First-principles data

Within DFT-PBE, the (110) facet of CsCl-type VMn (4.0 Å thin film) (remark: doubtful) is found to have a WF of 4.3 eV.
Within r²SCAN+D3(BJ)-ATM, a Ge dopant on an As site (GeAs) (site 1 of 4) in NbMo₃As₄ (Pm) (at a (001) biaxial strain of -1% (ordered structure's axes), site fraction 1/16) is found to have an average DOS within approximately ±0.4 eV of the Fermi level of 0.525 states/eV per atom.
A Bi dopant on a S site (BiS) (site 2 of 6) in HfZrSnS₆ (P3m1) (1 out of 24) was studied in DFT (LDA), where its calculated energy gap between occupied and unoccupied states equals 0.000 eV.
The (001) facet of delta-titanium nitride (10.4 Å thin film) was studied in DFT (LDA), where its WF equals 3.2 eV. Experiment gives TiN (Fm-3m) a work function of 4.5 eV.
Within DFT-PBEsol, the (112̄0) facet of rhombohedral aluminum carbide (5.0 Å thin film) is found to have a calculated min. direct gap of 0.405 eV.
Within DFT-PBEsol, a Hf dopant on a Ta site (HfTa) in ordered Ta₀.₅Nb₀.₅Co₂ (F4̄3m) (1 out of 4) is found to have a lattice parameter a of 6.654 Å, an average nearest-neighbor distance at the 16-coordinate dopant site of 2.814 Å and a change in average atomic volume of 0.758 %.
The (110) facet of theta-alumina (5.7 Å thin film) was studied in DFT-PBEsol, where its electron affinity equals 3.5 eV. As measured, Al2O3 (amorphous) has an electron affinity of 3 eV.
The (010) facet of MnWSi₂ (Amm2) (6.0 Å thin film) was studied in DFT-PBEsol (remark: doubtful), where its surface energy equals 2.9 J/m2.
TiSi₃O₈ (P4̄) was studied in SevenNet-0 (machine-learned potential), where its mean atomic volume equals 18 Å3/atom.
Within HSE06@PBE, the (112̄0) facet of CdAl₂HfO₆ (P3̄m1) (6.8 Å thin film) is found to have an electron affinity of 3.0 eV.
A Hf dopant on a Nb site (HfNb) (3-fold site) in Nb₄C₃Si MAX phase (12.5% Hf doping) was studied in DFT (r2SCAN), where its lattice parameter a equals 3.191 Å, its unit cell dimension c equals 23.10 Å, its average nearest-neighbor distance at the 3-coordinate dopant site equals 2.239 Å and its change in average atomic volume equals 1.270 %.
Within DFT (LDA), a Ga dopant on an Al site (GaAl) (site 2 of 4) in ordered In₀.₂Al₀.₈As₀.₈Sb₀.₂ (Imm2) (1 out of 12) is found to have a lattice parameter a of 4.112 Å, a lattice constant b of 4.112 Å, a unit cell dimension c of 29.07 Å, an average nearest-neighbor distance at the 4-coordinate dopant site of 2.528 Å and a change in average atomic volume of -0.144 %.
A neutral Mo vacancy in WMoO4 (P-6m2) (24-atom cell) was studied in PBE+D3(BJ), where its average outward breathing displacement of the defect's nearest neighbours equals 0.091 Å and its maximum host-atom displacement equals 0.136 Å.
Within optB88-vdW, the (100) surface of α-ZrSi (Pnma) (6.9 Å film) is found to have a surface energy of 2.4 J/m2.
Within r²SCAN+D3(BJ), Al substituting for Sn in ZrSnS4 (P3m1) (1 in 4) (remark: doubtful) is found to have a total spin magnetic moment of the cell of 0.189 Bohr magnetons and a largest local magnetic moment (spin contribution) of 0.017 Bohr magnetons.
Within DFT-PBE, the (0001) facet of hcp ruthenium (P6₃/mmc) (10.6 Å thin film) (remark: doubtful: it includes the strain energy of another functional's geometry) is found to have a surface energy of 2.7 J/m2.
Within DFT (LDA), Ge₂SnN₄ (R3m) is found to have an E_form of -0.2 eV atom⁻¹.
Within optB88-vdW, a sheet of Ta2PdSe6 (C2/m) (2 layers) is found to have an average DOS within approximately ±0.2 eV of the Fermi level of 0.134 states/eV per atom.
A neutral N interstitial (Nᵢ) in Y₃Pd₄ (R3̄) (Y-rich case, periodic cell with 28 atoms) was studied in DFT (r2SCAN), where its ΔEf equals -0.7 eV.
An atomically thin sheet of chromium tribromide (R3̄) (2 ML) was studied in r²SCAN+rVV10, where its electron affinity equals 4.9 eV.
Within r²SCAN+rVV10, a Co dopant on a Fe site (CoFe) in CrFeO₃ (R3̄) (1 out of 8) (remark: doubtful: it includes the strain energy of another functional's geometry) is found to have an energy of substitution of 1.3 eV.
Within PBE+D3, the (112̄0) facet of delafossite copper indium oxide (6.7 Å thin film) (remark: doubtful: the gap is so narrow that the bands may be crossed or inverted) is found to have a calculated min. direct gap of 0.133 eV.
TaSiC2 (P-4m2) was studied in DFT-PBE, where its average DOS within approximately ±0.4 eV of the Fermi level equals 0.516 states/eV per atom.
ordered CdSnAs₀.₅P₁.₅ (C2) was studied in DFT-PBE, where its density ρ equals 4.854 g/cm^3, its average nearest-neighbor distance equals 2.575 Å, its lattice parameter a equals 13.27 Å, its lattice constant b equals 6.018 Å, its unit cell dimension c equals 6.051 Å and its angle β between the conventional lattice vectors a and c equals 116.9 degrees.
The (100) facet of Ga₃AsSb₂ (I4̄m2) (4.2 Å thin film) was studied in PBE+D3(BJ), where its ionization potential equals 4.8 eV.
NiPdMn₂ (I4/mmm) was studied in PET-OMat-S (machine-learned potential) (remark: not the ground state), where its mean atomic volume equals 14 Å3/atom.
Within PBE+D3(BJ), the (001) surface of LiAlO2 (P41212) (4.7 Å film) (remark: doubtful: it includes the strain energy of another functional's geometry) is found to have a surface energy of 1.8 J/m2.
Within DFT (r2SCAN), neutral interstitial Ge (Geᵢ) in Si₆Ge₅Sn (P3m1) (cell size N_atoms = 36) (remark: doubtful) is found to have a total spin magnetic moment of the cell of 0.348 Bohr magnetons and a largest local magnetic moment (spin contribution) of 0.026 Bohr magnetons.
Within DFT-PBEsol, PtCrSb₂ (P3̄m1) is found to have an average DOS within approximately ±0.2 eV of the Fermi level of 0.612 states/eV per atom, a Fermi velocity averaged over the Fermi surface of 5.147 10⁵ m/s, a spin polarization near the Fermi level of -6.02 %, an arithmetic mean of the Voigt and Reuss shear moduli of 38.56 GPa, a Hill-averaged Young's modulus of 102.7 GPa and a c11 of 138.3 GPa.
The (100) facet of TaZrCu (I4mm) (8.6 Å thin film) was studied in r²SCAN+SOC, where its WF equals 3.8 eV.
Within PBE+D3(BJ), a neutral In vacancy (VIn) in InAl₂As₃ (P3m1) (24-atom supercell, elemental reference states) (remark: doubtful: it includes the strain energy of another functional's geometry) is found to have a ΔEf of 2.3 eV.
Within DFT-PBEsol, the (100) facet of ordered SrZr₀.₅Ti₀.₅O₃ (I4/m) (11.2 Å thin film) is found to have an ionization potential of 6.2 eV.